Computed values

With DFT-HSE06, we obtain for As in an interstitial position (Asᵢ) in tetragonal germania (ground-state configuration along the migration path) (remark: a rival form or path lies close; not checked against measurements) a lowest principal value of the elastic dipole (positive if it expands the crystal) (charge +3, Fermi level at the valence band top) of 29.2 eV, a middle principal value of the elastic dipole (positive if it expands the crystal) (charge +3, Fermi level at the valence band top) of 40.7 eV and a highest principal value of the elastic dipole (positive if it expands the crystal) (charge +3, Fermi level at the valence band top) of 42.8 eV.
With ωB97X-D3(BJ), we obtain for the ligand redistribution SnCl₄(g) + AlI₃(g) → SnCl₃I(g) + AlClI₂(g) a Sn-Cl distance (reacting bond in the first reactant) of 2.28 Å, a Sn-Cl Mayer bond order (reacting bond in the first reactant) of 1.04, a Hirshfeld charge on the Sn in the first reactant of 0.56 e, a Al-I distance (reacting bond in the second reactant) of 2.43 Å, a Al-I Mayer bond order (reacting bond in the second reactant) of 1.29 and a Hirshfeld charge on the Al in the second reactant of 0.35 e.
Calculations on the second intermediate in the aqueous cleavage of the Si-O bond of Si(NHSiH3)(OSiH3)(OH)-OSiH3 (a cluster model of silicon oxynitride) by water (helped by H3PO4) (3 further explicit waters, etchant at 1 mol/L, associative path; at this point: adduct) with B3LYP-D4/C-PCM yield a Si-O distance (bond to the leaving group) of 1.649 Å.
With rev-vdW-DF2, we obtain for the reaction Mo(CH3NCH2)(N(CH3)2)3* → Mo(N(CH3)2)3* + CH3NCH2* on Si-terminated Mo3Si(110) a Mo-C distance in the transition state (breaking bond) of 3.26 Å, a magnitude of the transition state's imaginary frequency (rigid slab) of 94 cm-1, a net Bader charge on the adsorbate in the transition state of -1.29 e and a zero-point correction to the forward barrier of 0.01 eV.
With DFT-r2SCAN, we obtain for the Σ67 (337)[1-10] symmetric tilt grain boundary in diamond-cubic Si (remark: a lower structure may exist; may depend on the cell's size) a shortest Si-Si distance of 2.28 Å.
With DFT-HSE06, we obtain for an added O atom (bonded to 3 Hf at 2.02 to 2.24 Å; 0.8 Å into the amorphous HfO2 from the SiO2/HfO2 interface nearest the channel's lower face) at interstitial O (charge -2; 0.8 Å into the amorphous HfO2 from the SiO2/HfO2 interface nearest the channel's lower face) in a stack of HfO₂ on SiO₂/Si(110) (remark: one small model of the interface; includes a wider rearrangement of the stack) an intrinsic-atomic-orbital (IAO) charge of O (ground state) of -0.81 e.
Calculations on the reaction O(surface) + F2(g) → 2 F(surface) + 1/2 O2(g) on SnO₂(110) (rutile, fluorinated, 4.7 terminal + 4.7 bridging F per nm²) after 1:2 replacement of O by F at 3.1 O sites per nm² (cell area 1.29 nm²) with rev-vdW-DF2//r²SCAN+rVV10 (remark: not checked against measurements; a rebuilt layer, which a real surface needn't reach; sensitive to the slab's thickness) yield a mean reaction energy (from zero up to this coverage) of -3.27 eV.
With DFT-r2SCAN, we obtain for the Σ7 (321)[-111] symmetric tilt grain boundary in fcc Ag a radius of the largest interstitial hole, to the nearest nucleus of 2.28 Å.
With scalar-relativistic PBE0, we obtain for a free pair of neutral silver and bismuth atoms (b = 0 trajectory on the lowest electronic state found, as a function of relative translational energy) (remark: not checked against measurements) a distance of closest approach (at 300 eV) of 1.025 Å, a distance of closest approach (at 1000 eV) of 0.768 Å and a distance of closest approach (at 3000 eV) of 0.564 Å.
With CCSD(T)//PBE0-D3(BJ), we obtain for the gas-phase reaction Pb(NMe2)2 → PbH(NMe2) + MeN=CH2 (remark: not checked against measurements) an activation enthalpy at 298 K (one step) of 126.8 kJ/mol.
With DD-PBE0 on HSE06 geometries, we obtain for Li on Zn's site next to N on O's site in InGaZnO4 (P2/m) (Ga and Zn ordered in rows, charge -1, spin 1/2, on the O site with 2 Ga and 2 Zn at a mean 2.03 Å, about Cs symmetry, nucleus: Li with 4 O at 1.89 to 2.03 Å, part of the defect, 2.57 Å from the atom with the most spin) an isotropic ⁷Li hyperfine coupling a of -0.79 MHz, an axial ⁷Li hyperfine coupling b (A∥ = a + 2b) of 2.05 MHz, a quadrupole coupling eQVzz/h of ⁷Li of 0.07 MHz and a net spin on the atom (in its Voronoi cell) of 0.010 electrons.
With rev-vdW-DF2, we obtain for the surface reaction CH₃CH₂CH₂CH₂_ads → CH₃CH₂CHCH₂_ads + H_ads on single-crystal Ir(111) (remark: this method missed its lab check) an activation barrier from the adsorbed reactant of 0.43 eV.